According to r²SCAN+rVV10, the reaction O-H* + Ru(EtCp)(dmpd) → O-Ru(EtCp)* + Hdmpd (Ru(EtCp)(dmpd) = (2,4-dimethylpentadienyl)(ethylcyclopentadienyl)ruthenium) on methylated amorphous SiO₂ with 2.8 Si-CH₃/nm² and 1.4 OH/nm² (model of SiOCH) (in-plane cell area 1.45 nm²) (remark: this method missed its lab check on barriers; one patch of a glass that a learned potential made; the saddle may be that of another motion; the slab may have a lower form) has an ETS − EIS, with the adsorbed state as initial state (IS) of 1.40 eV and an ETS − E(separated reactants) of 0.43 eV.
At the rev-vdW-DF2//r²SCAN+rVV10 level, the etch step (*C)3SiH + H(g) → (*C)2SiH2 + *C• (H• breaking the Si-C back bond, from the Si side) on 4H-SiC(0001) slab whose top-layer Si atoms are each capped with a single H (A_cell = 0.98 nm²) (remark: r2SCAN+rVV10 missed its lab check on barriers; a lower path may exist; on the hexagonally stacked one of this polytype's two terraces; semilocal DFT tends to lower or remove radicals' barriers) shows an E(TS) − E(adsorbed reactants) of 0.38 eV, a relative TS energy (separated reactants = 0) of 0.31 eV, a back-reaction barrier of -0.04 eV and an overall energy barrier (largest rise from any state to a later one) of 0.42 eV.
At the rev-vdW-DF2//r²SCAN+rVV10 level, the ligand transfer O* + NbF5 → O-NbF4* + F*, which hands F to a top Al atom (originally bonded to 3 O) on amorphous Al₂O₃ with an unpassivated surface (1.11 nm² slab cell) (remark: not checked against measurements; a higher saddle may lie on the way; a ligand has nearly transferred in the adsorbed state; one patch of a glass that a learned potential made; other bonds change too) shows a forward activation barrier starting from the adsorbed reactant of 0.41 eV and an overall barrier (largest rise from any state to a later one) of 0.41 eV.
According to rev-vdW-DF2//r²SCAN+rVV10, the ligand transfer F* + AlCl(CH3)2 → CH3* + AlFCl(CH3), which hands CH3 to a top Zr atom (originally bonded to 6 F) on β-ZrF₄ (100) surface (1.54 nm² slab cell) (remark: r2SCAN+rVV10 missed its lab check on barriers; a higher saddle may lie on the way; the barrier may be largely the molecule's release from another site) has a forward activation barrier starting from the adsorbed reactant of 0.90 eV, a transition-state energy vs. reactants at infinite separation of -0.56 eV, a reverse barrier from the adsorbed products of 0.55 eV and an Ea,overall (largest rise from any state to a later one, incl. desorption) of 1.92 eV.
According to r²SCAN+rVV10, the reaction SiH2Cl2(g) → SiH2Cl* + Cl* (dissociative adsorption) at the two atoms of the upper terrace's last dimer (bare Si and bare Si) on otherwise H-covered Si(001)-2×1 with rebonded SB steps (4.73 nm² cell) (remark: this method missed its lab check on barriers) has a surface reaction barrier from the adsorbed reactant, E_act of 0.10 eV, a saddle-point energy relative to the separated reactants of -0.20 eV, a reverse barrier height Eb,rev of 2.08 eV and an overall energy barrier (largest rise from any state to a later one) of 0.10 eV.
According to RPBE//r²SCAN+rVV10, the reaction RuO3(OH)* + H2 → RuHO2(OH)2* on TiN(111), with a full layer of O in the places of the next N, and H on one O in three, carrying the product of O-H* + RuO4 → O* and (RuO4·H)* (in-plane cell area 0.93 nm²) (remark: not checked against measurements; a structure isn't fully relaxed; includes a rearrangement of the surface; the adsorbed molecule has a nearly broken bond; the reference surface relaxed to a lower form) has an ETS − EIS, with the adsorbed state as initial state (IS) of 1.41 eV.
According to RPBE//r²SCAN+rVV10, the reaction N-H* + WF6 → N-WF5* + HF (first ligand exchange) on AlN(101̄0) with adsorbed NH₂ (one per top Al) and H (one per top N) (in-plane supercell area 0.93 nm²) (remark: r2SCAN+rVV10 missed its lab check on barriers; other bonds change too) has a surface reaction barrier from the adsorbed reactant, E_act of 0.71 eV, a saddle-point energy relative to the separated reactants of 0.82 eV, a reverse barrier from the adsorbed products of 0.99 eV and an Ea,overall incl. desorption (largest energy increase from any state to a later one) of 0.82 eV.
At the rev-vdW-DF2//r²SCAN+rVV10 level, the etch step (*Ge)3GeCl + H2O(g) → (*Ge)3Ge(OH) + HCl(g) (H2O replacing Cl) on Ge(111), with one Cl on each top Ge atom (1.25 nm² cell) (remark: r2SCAN+rVV10 missed its lab check on barriers) shows an E(TS) − E(adsorbed reactants) of 0.78 eV, a relative TS energy (separated reactants = 0) of 0.67 eV, a reverse barrier from the adsorbed products of 0.40 eV and an effective activation energy Ea,eff (largest rise from any state to any subsequent state, desorption included) of 0.78 eV.
According to RPBE//r²SCAN+rVV10, the reaction CF3COOH → C2OF3* + O* + H* (in which further bonds part too) on clean (110) surface of tungsten (in-plane cell area 1.13 nm²) (remark: r2SCAN+rVV10 missed its lab check on barriers) has an ETS − EIS, with the adsorbed state as initial state (IS) of 0.62 eV and an ETS − E(separated reactants) of -0.25 eV.
At the rev-vdW-DF2//r²SCAN+rVV10 level, the reaction O-H* + O-Hf(NEtMe)3* → (O)2Hf(NEtMe)2* + HNEtMe (later ligand exchange; following O-H* + Hf(NEtMe)4 → O-Hf(NEtMe)3* + HNEtMe; the grafted Hf is bonded to two O of the surface) on monoclinic HfO₂(1̄11) with hydroxyl coverages of 2.3 OH/nm² (terminal) and 2.3 OH/nm² (bridging) (in-plane supercell area 1.31 nm²) (remark: r2SCAN+rVV10 missed its lab check on barriers; a higher saddle may lie on the way) shows an activation energy of 1.03 eV, a reverse barrier from the adsorbed products of 0.47 eV and an Ea,overall incl. desorption (largest energy increase from any state to a later one) of 1.32 eV.
According to RPBE//r²SCAN+rVV10, the reaction C2H5* + H* → C2H6(g) (recombinative desorption) at an adatom and the nearest rest atom (N-C2H5 and Ga-H) on otherwise H-covered GaN(0001)-(2×2) N-adatom surface (in-plane supercell area 1.05 nm²) (remark: r2SCAN+rVV10 missed its lab check on barriers; the reference surface relaxed to a lower form) has an activation energy of 3.59 eV and a reverse barrier from the adsorbed products of 1.92 eV.
At the ωB97M-V//r²SCAN+rVV10 level, the reaction N-H* + ZrCp(NMe2)3 → N-Zr(C5H5)(NMe2)2* + HNMe2 (first ligand exchange) on β-Si₃N₄(0001) surface with 6.0 NH₂/nm² and 6.0 NH/nm² (in-plane supercell area 1.50 nm²) (remark: r2SCAN+rVV10 missed its lab check on barriers) shows a surface reaction barrier from the adsorbed reactant, E_act of 1.12 eV, a saddle-point energy relative to the separated reactants of 0.16 eV and a reverse barrier from the adsorbed products of 0.44 eV.